the aqueous cleavage of the Ge-O bond of GeH3-OH by HF, 3 further explicit waters, etchant at 1 mol/L, associative path | PBE0-D3(BJ)/SMD//B3LYP-D4 (remark: this method missed its lab check) | Gibbs energy of the reactant complex relative to the separated reactants (25 °C) 13.2 kJ/mol | Gibbs energy of the first intermediate relative to the separated reactants (adduct, 25 °C) 62.2 kJ/mol | Gibbs energy of the second intermediate relative to the separated reactants (adduct, 25 °C) 12.0 kJ/mol | Gibbs energy of the product complex relative to the separated reactants (25 °C) 13.0 kJ/mol
aqueous cleavage of the Si-O bond of Si((CH2)3NH2)(OH)2-OSiH3 (a cluster model of a low-k film or a silane's monolayer) by water, extra explicit H2O: 3, medium: pure water, mechanism: associative | PBE0-D3(BJ)/SMD//B3LYP-D4 (remark: this method missed its lab check) | Gibbs energy of the reactant complex relative to the separated reactants (25 °C) 2.6 kJ/mol | Gibbs energy of the first transition state relative to the separated reactants (Si-O forms, 25 °C) 68.9 kJ/mol | Gibbs energy of the first intermediate relative to the separated reactants (adduct, 25 °C) 65.2 kJ/mol | Gibbs energy of the second intermediate relative to the separated reactants (adduct, 25 °C) 53.1 kJ/mol | Gibbs energy of the third transition state relative to the separated reactants (Si-O breaks, 25 °C) 62.8 kJ/mol | Gibbs energy of the product complex relative to the separated reactants (25 °C) 9.0 kJ/mol